DFT results

[DFT (r2SCAN)] Rh5RuTi6 [Immm, orthorhombic]: real dielectric function ε1(633 nm) = 5.5, optical dielectric constant (imaginary part, 633 nm) = 15